{"compound": "ZnLaF5", "space_group": "C2/c", "method": "DFT (r2SCAN)", "computed least direct gap [eV]": 5.88}